Computed values

| Compound | Symmetry | System | Functional | Remark | Surface energy [J/m²] |
|---|---|---|---|---|---|
| Ga₂InAs₂Sb(010) slab | Cm, monoclinic | slab thickness = 4.2 Å | r²SCAN+D4 | - | 0.57 |
| Ag7Cu3 | P4/mmm | (101) surface, 8.5 Å film | LDA | doubtful: it includes the strain energy of another functional's geometry | 1.50 |
| Sc2Zr3C4 | C2/m | (001) surface, 14.1 Å film | r²SCAN+SOC | doubtful: it includes the strain energy of another functional's geometry | 1.50 |
| Cu₃Rh(100) slab | I4/mmm, tetragonal | slab thickness = 5.5 Å | r²SCAN+SOC | - | 1.99 |
| Cu₂Au₅(001) slab | C2/c, monoclinic | slab thickness = 7.3 Å | PET-OMAD-S (machine-learned potential) | doubtful: the cells may differ in a second way, such as a distortion that only some of them made, so their differences needn't come from the stated change | 1.19 |
| VTi₃C₂N₂(010) slab | Cm, monoclinic | slab thickness = 5.9 Å | HSE06 | doubtful: it includes the strain energy of another functional's geometry | 3.20 |
| Sn₂Pd₄La(001) slab | P4₂/mnm, tetragonal | slab thickness = 8.5 Å | MACE-MPA-0 (machine-learned potential) | - | 1.05 |
| SrCaAuAg | F-43m | (110) surface, 5.2 Å film | r²SCAN | - | 0.51 |
| MgPb2SnSe4 | C2/m | (010) surface, 10.4 Å film | r²SCAN | - | 0.42 |
| NiPt₂Cs₂Se₄(110) slab | Fmmm, orthorhombic | slab thickness = 5.7 Å | r²SCAN | - | 0.73 |
| PtAg | P-3m1 | (10-11) surface, 9.3 Å film | PET-OMAD-S (machine-learned potential) | - | 1.61 |
| CuAg₉(110) slab | P4/mmm, tetragonal | slab thickness = 6.1 Å | PBEsol | - | 1.16 |
| Sc₂Te₃(010) slab | P2₁/m, monoclinic | slab thickness = 4.1 Å | MS1 | doubtful: it includes the strain energy of another functional's geometry | 0.37 |
| KNCO(112̄0) slab | R3m, rhombohedral | slab thickness = 8.3 Å | PBEsol | - | 0.17 |
| Ir₅Ta(010) slab | Cmmm, orthorhombic | slab thickness = 17.4 Å | LDA | - | 3.58 |
| InCrHf₂(110) slab | P4/mmm, tetragonal | slab thickness = 11.5 Å | HSE06 | doubtful: it includes the strain energy of another functional's geometry | 1.38 |
| AuAsTe₄(010) slab | C2/m, monoclinic | slab thickness = 6.3 Å | r²SCAN | - | 0.22 |
| BiSc₅(010) slab | Cmmm, orthorhombic | slab thickness = 7.0 Å | r²SCAN+SOC | doubtful: it includes the strain energy of another functional's geometry | 1.53 |
| CaVB4 | P6/mmm | (11-20) surface, 9.1 Å film | BEEF-vdW | doubtful: it includes the strain energy of another functional's geometry | 2.15 |
| Ge₆SiC(112̄0) slab | R3m, rhombohedral | slab thickness = 7.6 Å | HSE06 | doubtful: it includes the strain energy of another functional's geometry | 0.85 |
| MgIr2O6 | P42/mnm | (001) surface, 18.5 Å film | vdW-DF3-opt1 | doubtful: it includes the strain energy of another functional's geometry | 2.65 |
| Mg₃SSe₂(001) slab | Immm, orthorhombic | slab thickness = 11.4 Å | PBEsol | - | 0.75 |
| Ga2GeBi | I-42d | (110) surface, 4.2 Å film | HSE06 | doubtful: it includes the strain energy of another functional's geometry | 0.45 |
| TaYN₂O(110) slab | Pmc2₁, orthorhombic | slab thickness = 12.5 Å | PBEsol | - | 1.49 |
| La2Ir | P-3m1 | (10-10) surface, 3.6 Å film | PBEsol | - | 1.06 |
| ZrRuIrAl | F-43m | (110) surface, 8.8 Å film | vdW-DF3-opt1 | doubtful: it includes the strain energy of another functional's geometry | 2.44 |
| Pt3Ag2 | R-3m | (10-11) surface, 9.6 Å film | r²SCAN+SOC | doubtful: it includes the strain energy of another functional's geometry | 1.66 |
| PbSe₂(100) slab | I4/mcm, tetragonal | slab thickness = 12.8 Å | MACE-MPA-0 (machine-learned potential) | - | 0.21 |
| Ga₂Ti₆C(111) slab | Fm3̄m, cubic | slab thickness = 9.4 Å | PET-OMat-S (machine-learned potential) | - | 1.67 |
| BiTaTi₂(110) slab | P4/mmm, tetragonal | slab thickness = 12.3 Å | SCAN+rVV10 | doubtful: it includes the strain energy of another functional's geometry | 1.56 |
| Ba2Ag2AsSb | P-6m2 | (11-20) surface, 4.7 Å film | HSE06 | doubtful: it includes the strain energy of another functional's geometry | 0.62 |
| ZnNiCe(101̄0) slab | P6̄2m, hexagonal | slab thickness = 5.9 Å | PBEsol+SOC | - | 1.62 |